vdW-DF-cx predicts that Hf₄TiSnS₁₂ (P1̄) has a mixing energy relative to Hf₂SnS₆ and Hf₂TiS₆ in the C2/m structure of 14.48 meV/atom.